Simulation summary

Q: What does DFT (PBE) give for a Cl dopant on a S site (Cl_S) (site 5 of 6) in HfNbSnS₆ (No. 156) (1 of 24 replaced) (remark: doubtful: the average over energy may be far from the value at the Fermi level itself, and can even change the other way)?
A: The density of states within about 0.4 eV of the Fermi level is 0.226 states/eV per atom.

Q: What does DFT (PBEsol) give for CGeSi₄ (No. 44)?
A: The lattice constant a is 3.595 Å, the lattice constant b is 3.598 Å, the lattice constant c is 15.54 Å, the density is 3.256 g/cm³, the mean distance to the nearest neighbour is 2.172 Å and the shortest distance between two atoms is 2.042 Å.

Q: What does DFT (PBEsol) give for SrCaMg4 (P63mc)?
A: The lattice constant a is 6.309 Å, the lattice constant c is 10.10 Å, the density is 2.146 g/cm³, the mean distance to the nearest neighbour is 3.286 Å and the shortest distance between two atoms is 3.117 Å.

Task: estimate the DFT (r2SCAN) result for an In dopant on a Ge site (In_Ge) in ordered RuGe₀.₂₅Si₀.₇₅ (No. 146) (1 of 4 replaced).
Answer: lattice constant a 6.695 Å, lattice constant c 8.392 Å, mean distance from the doped site to its 13 nearest neighbours 2.797 Å and change in volume per atom 1.518 %

Q: What does DFT (PBEsol) give for AgMgZn (No. 63)?
A: The energy of formation is 0.00 eV per atom.

Q: What does PBE+D4 give for an ultrathin sheet of ordered InSe₀.₅S₀.₅ (No. 156) (N = 2 layers)?
A: The ionization potential is 5.75 eV.

Q: What does DFT (PBEsol) give for the (112̄0) surface plane of GeSiC (No. 156) (6.6 Å slab)?
A: The work function is 4.55 eV.

Task: estimate the PET-MAD-S 1.6 (machine-learned potential) result for Sc₅InN₆ (No. 12).
Answer: bulk modulus 192 GPa

Q: What does MACE-MPA-0 (machine-learned potential) give for ordered Si₀.₅Ge₀.₅ (No. 15)?
A: The volume is 21.7 Å³ per atom.

Q: What does PBE+D3(BJ) give for an ultrathin sheet of YMoSe₃ (No. 156) (N = 2 layers)?
A: The cleavage energy is 0.53 J/m².

Task: estimate the DFT (PBEsol) result for Nb8C3N3 (C222) (remark: doubtful: it includes the strain energy of another functional's geometry).
Answer: energy of mixing from Nb4N3 and Nb4C3 in the I4/mmm structure 7.677 meV/atom

Task: estimate the DFT-LDA result for a neutral Al antisite on the Cu site (Al_Cu) in CoCuAl₂ (No. 123) (32 atoms per supercell) (remark: doubtful: the run may have ended in a false, metastable or unconverged electronic or spin state).
Answer: spin polarisation near the Fermi level -0.71 %, net spin moment of the cell 0.511 μB and largest spin moment on one atom 0.074 μB